Computed values

r2SCAN-D4//ωB97X-D3(BJ) run on dissociation of an isolated C2F5 molecule into C2F4 and F⁻ upon capture of a free electron, parent molecule: pentafluoroethyl radical (remark: not checked against measurements) finished: thermochemical threshold at 0 K = 0.05 eV
r2SCAN-D4//ωB97X-D3(BJ) run on gas-phase dissociative electron attachment e⁻ + ZnMe(OPh) → Zn(OPh) + CH3⁻ (remark: not checked against measurements) finished: thermochemical threshold at 0 K = 3.16 eV
CCSD(T)//ωB97X-D3(BJ) run on dissociative attachment of a free electron to RuS2 (gas phase, products RuS⁻ and S) (remark: not checked against measurements; some of this molecule's thresholds have a large triples correction; a ground state's spin is unsure) finished: thermochemical threshold at 0 K = 2.13 eV
ωB97M-V//ωB97X-D3(BJ) run on Cl-atom loss on electron ionization of gaseous BCl2(NCO) (products: BCl(NCO)⁺ + Cl + 2 e⁻) (remark: not checked against measurements) finished: thermochemical threshold at 0 K = 11.95 eV
ωB97M-V//ωB97X-D3(BJ) run on gas-phase dissociative electron attachment e⁻ + AlMe3(C2H4) → AlMe2(C2H4) + CH3⁻ (remark: not checked against measurements) finished: thermochemical threshold at 0 K = 2.68 eV
ωB97M-V//ωB97X-D3(BJ) run on Cl-atom loss on electron ionization of gaseous SnCl4(PH3) (products: SnCl3(PH3)⁺ + Cl + 2 e⁻) (remark: not checked against measurements) finished: thermochemical threshold at 0 K = 10.41 eV
CCSD(T)//ωB97X-D3(BJ) run on gas-phase dissociative ionization e⁻ + SiCl(OMe) → SiCl + OCH3⁺ (rearranged) + 2 e⁻ (remark: not checked against measurements) finished: thermochemical threshold at 0 K = 11.98 eV
r2SCAN-D4//ωB97X-D3(BJ) run on gas-phase dissociative electron attachment e⁻ + Ir(EtCp)(cod) → Ir(EtCp)⁻ + cod, cod: 1,5-cyclooctadiene (remark: not checked against measurements) finished: thermochemical threshold at 0 K = 4.10 eV
ωB97M-V//ωB97X-D3(BJ) run on the gas-phase dissociative ionization e⁻ + AlCl2(OtBu) → AlCl2⁺ + OtBu + 2 e⁻ (remark: not checked against measurements) finished: thermochemical threshold at 0 K = 12.72 eV
r2SCAN-D4//ωB97X-D3(BJ) run on the gas-phase ion-pair formation e⁻ + V(SH)3 → V(SH)2⁺ + SH⁻ + e⁻ (remark: not checked against measurements) finished: thermochemical threshold at 0 K = 8.72 eV
CCSD(T)//ωB97X-D3(BJ) run on gas-phase reaction of Mn(O2CH) with a free electron to produce Mn and the O2CH⁻ anion (remark: not checked against measurements) finished: thermochemical threshold at 0 K = 0.38 eV
B2GP-PLYP-D3(BJ)//ωB97X-D3(BJ) run on production of SiH3⁻ plus Zr(SiH3)3 by dissociative attachment of a free electron to vapor-phase Zr(SiH3)4 (remark: not checked against measurements) finished: thermochemical threshold at 0 K = 1.14 eV